Task: estimate the DFT (PBEsol) result for a (11-20)-oriented trigonal GaScN2 surface [P3m1] (8.4 Å film).
Answer: ionization energy 4.40 eV

Q: What does DFT (PBEsol) give for a (11-20)-oriented trigonal Zn2CdTe3 surface [P3m1] (4.5 Å film)?
A: The computed smallest direct gap is 2.347 eV.